DFT results

- Rh4As4Te3Se [R3]: HSE06 hybrid DFT volume 19 Å³/atom
- ZnSiSbP [I2₁2₁2₁, orthorhombic]: HSE06 hybrid DFT volume 23 Å³/atom